Computed values

## Fe3NiS4, 2D sheet
DFT (LDA) results
remark: doubtful: it includes the strain energy of another functional's geometry
E_mix (reference: FeS and NiS sheets of the same type): -34.76 meV atom⁻¹